Calculated properties

Within r2SCAN, an In atom (bonded to 6 O; 3.97 Å from the defect) at interstitial H (charge -1; as H on metal; nearest metals In at 1.8 Å, In at 1.9 Å, In at 2.9 Å, In at 3.0 Å and Ga at 3.7 Å) in In-Ga-O in the amorphous phase (In:Ga at. ratio 2:1) (remark: not checked against measurements; a learned potential made the glass; usually not the lowest form at this charge; without the cell's charged background, about 0.2 eV higher per unit of positive charge; with the core hole its sign may differ) is found to have an initial-state In 1s core-level binding energy shift relative to the In average in the defect-free film of -0.09 eV and an initial-state ΔBE(In 1s) vs. the same atom without the defect of -0.45 eV.